Formula	Symmetry	Case	Theory	Remark	E$_{f}$ [eV]
TaC	I4/mmm	neutral O interstitial, under -1.6% of biaxial strain in the (001) plane, 32-atom cell, C-rich	rSCAN	doubtful: it includes the strain energy of another functional's geometry	2.5
ZnCdGaAl$_{3}$O$_{8}$	No. 160	neutral F interstitial defect (F$_{\mathrm{i}}$), 28-atom cell, from the pure elements	DFT-PBE	doubtful: it includes the strain energy of another functional's geometry	1.4